Compound; Space group; Case; Functional; Remark; Result
hexagonal AlCNbW; P6₃mc, hexagonal; neutral aluminum-on-tungsten antisite, 32-atom cell; PBEsol; -; density of states N(E) averaged over approximately E_F ± 0.4 eV 0.420 states/eV per atom
FeCo3; P4/mmm; (110) surface, 3.5 Å film; PBE; -; "average nearest-neighbor distance 2.390 Å; distance between the top and bottom atomic planes of the slab 1.956 Å; min. internuclear distance 2.355 Å"
MnAl2O4 spinel; Fd-3m; neutral Al vacancy, 28-atom cell, from the pure elements; LDA; doubtful: it includes the strain energy of another functional's geometry; E_form 7.37 eV
trigonal AlBN₂ (112̄0) surface; P3m1, trigonal; 7.1 Å film; PBEsol+D3(BJ); -; IP 5.01 eV